Calculated properties

Calculations on the gas-phase dissociation SiH2(OMe) → SiH(OMe) + H with B2GP-PLYP-D3(BJ)//ωB97X-D3(BJ) (remark: not checked against measurements) yield a ΔE_diss(0 K) of 2.31 eV.
With B2GP-PLYP-D3(BJ)//ωB97X-D3(BJ), we obtain for the gas-phase dissociation WHCl → WH + Cl (remark: not checked against measurements) a ΔE_diss(0 K) of 4.44 eV.
Calculations on the reaction SiHF2Br(g) → SiHF2(g) + Br(g) with ωB97M-V//ωB97X-D3(BJ) (remark: not checked against measurements) yield a ΔE_diss(0 K) of 4.21 eV.
With ωB97M-V//ωB97X-D3(BJ), we obtain for cleavage of the MoOCl–OH bond in gas-phase MoOCl(OH) (remark: not checked against measurements) a ΔE_diss(0 K) of 4.57 eV.
With PBE0-D3(BJ)//ωB97X-D3(BJ), we obtain for the gas-phase dissociation InH → In + H (remark: not checked against measurements) a ΔE_diss(0 K) of 2.36 eV.
With PBE0-D3(BJ)//ωB97X-D3(BJ), we obtain for the gas-phase dissociation GeF2I2 → GeF2I + I (remark: not checked against measurements) a ΔE_diss(0 K) of 2.53 eV.
Calculations on bond breaking in a free MoBr molecule to give neutral Mo and Br atoms with ωB97M-V//ωB97X-D3(BJ) (remark: not checked against measurements; includes a large, rough spin-orbit shift) yield a ΔE_diss(0 K) of 3.21 eV.
With B2GP-PLYP-D3(BJ)//ωB97X-D3(BJ), we obtain for the gas-phase dissociation IrCp(CO)(py) → IrCp(CO) + pyridine (py: pyridine) (remark: not checked against measurements; a ground state's spin is unsure) a ΔE_diss(0 K) of 2.13 eV.
Calculations on the gas-phase dissociation AlHFCl → AlFCl + H with CCSD(T)//ωB97X-D3(BJ) (remark: not checked against measurements) yield a ΔE_diss(0 K) of 3.63 eV.
Calculations on the gas-phase dissociation InH3(OMe2) → InH3 + Me2O with ωB97M-V//ωB97X-D3(BJ) (remark: not checked against measurements) yield a ΔE_diss(0 K) of 0.57 eV.
Calculations on the gas-phase dissociation TiCl4(CO) → TiCl4 + CO with PBE0-D3(BJ)//ωB97X-D3(BJ) (remark: not checked against measurements) yield a ΔE_diss(0 K) of 0.04 eV.
Calculations on the gas-phase dissociation ZnEtCl → ZnCl + C2H5 with ωB97M-V//ωB97X-D3(BJ) (remark: not checked against measurements) yield a ΔE_diss(0 K) of 2.95 eV.
With B2GP-PLYP-D3(BJ)//ωB97X-D3(BJ), we obtain for the gas-phase dissociation Ru(allyl)(CO)3 → Ru(allyl)(CO)2 + CO (remark: not checked against measurements) a ΔE_diss(0 K) of 1.31 eV.
With PBE0-D3(BJ)//ωB97X-D3(BJ), we obtain for the reaction BFBr2(g) → BBr2(g) + F(g) (remark: not checked against measurements) a ΔE_diss(0 K) of 6.84 eV.
With CCSD(T)//ωB97X-D3(BJ), we obtain for the gas-phase dissociation SnH3Me → SnH2Me + H (remark: not checked against measurements) a ΔE_diss(0 K) of 3.24 eV.
With B2GP-PLYP-D3(BJ)//ωB97X-D3(BJ), we obtain for the gas-phase dissociation Hf(EtCp) → Hf + EtCp (remark: not checked against measurements; spin-contaminated; an atom's spin-orbit lowering may be too small) a ΔE_diss(0 K) of 4.29 eV.
With CCSD(T)//ωB97X-D3(BJ), we obtain for the reaction SiH(SiH3)2(g) → Si(SiH3)2(g) + H(g) (remark: not checked against measurements) a ΔE_diss(0 K) of 3.07 eV.
With ωB97M-V//ωB97X-D3(BJ), we obtain for cleavage of the Ga(OH)–OH bond in gas-phase Ga(OH)2 (remark: not checked against measurements) a ΔE_diss(0 K) of 2.05 eV.
Calculations on the gas-phase dissociation TiCl2(OtBu) → TiCl2 + OtBu with B2GP-PLYP-D3(BJ)//ωB97X-D3(BJ) (remark: not checked against measurements) yield a ΔE_diss(0 K) of 4.82 eV.
Calculations on the gas-phase dissociation ZnCl(iPr-amd) → ZnCl + iPr-amd (iPr-amd: N,N'-diisopropylacetamidinato) with B2GP-PLYP-D3(BJ)//ωB97X-D3(BJ) (remark: not checked against measurements) yield a ΔE_diss(0 K) of 3.95 eV.
Calculations on cleavage of the SiCl(NH2)2–NH2 bond in gas-phase SiCl(NH2)3 with r2SCAN-D4//ωB97X-D3(BJ) (remark: not checked against measurements) yield a ΔE_diss(0 K) of 4.45 eV.
With r2SCAN-D4//ωB97X-D3(BJ), we obtain for the gas-phase dissociation GaCl3(SMe2) → GaCl2(SMe2) + Cl (remark: not checked against measurements) a ΔE_diss(0 K) of 4.33 eV.
Calculations on the gas-phase dissociation nPrOH → CH3CH2CH2O + H (parent molecule: 1-propanol) with CCSD(T)//ωB97X-D3(BJ) (remark: not checked against measurements) yield a ΔE_diss(0 K) of 4.44 eV.
With r2SCAN-D4//ωB97X-D3(BJ), we obtain for the gas-phase dissociation GeMe3(NHMe) → GeMe3 + NHMe (remark: not checked against measurements) a ΔE_diss(0 K) of 3.21 eV.
Calculations on the gas-phase dissociation Fe(CO)4(CNMe) → Fe(CO)4 + CNMe (CNMe: methyl isocyanide) with ωB97M-V//ωB97X-D3(BJ) (remark: not checked against measurements; the double hybrid and the other functionals disagree; a ground state's spin is unsure) yield a ΔE_diss(0 K) of 1.57 eV.
Calculations on the gas-phase dissociation Ta(SiCl3)Cl4 → Ta(SiCl3)Cl3 + Cl with B2GP-PLYP-D3(BJ)//ωB97X-D3(BJ) (remark: not checked against measurements) yield a ΔE_diss(0 K) of 3.89 eV.
Calculations on Al(OAc)(g) dissociating to Al(g) and OAc(g) with r2SCAN-D4//ωB97X-D3(BJ) (remark: not checked against measurements) yield a ΔE_diss(0 K) of 4.98 eV.
With PBE0-D3(BJ)//ωB97X-D3(BJ), we obtain for bond breaking in a free CrO molecule to give neutral Cr and O atoms (remark: not checked against measurements) a ΔE_diss(0 K) of 4.13 eV.
Calculations on the gas-phase dissociation SiH3CH2SiH2Me → SiH3CH2SiH2 + CH3 (parent molecule: 1,3-disilabutane) with ωB97M-V//ωB97X-D3(BJ) (remark: not checked against measurements) yield a ΔE_diss(0 K) of 3.86 eV.
With r2SCAN-D4//ωB97X-D3(BJ), we obtain for the gas-phase dissociation OtBu → tBu + O (parent molecule: tert-butoxyl radical) (remark: not checked against measurements) a ΔE_diss(0 K) of 3.90 eV.
With PBE0-D3(BJ)//ωB97X-D3(BJ), we obtain for the gas-phase dissociation BMe(NH2)2 → BMe(NH2) + NH2 (remark: not checked against measurements) a ΔE_diss(0 K) of 5.30 eV.
Calculations on the gas-phase dissociation Pt(MeCp)Me3 → Pt(MeCp)Me2 + CH3 with PBE0-D3(BJ)//ωB97X-D3(BJ) (remark: not checked against measurements) yield a ΔE_diss(0 K) of 2.17 eV.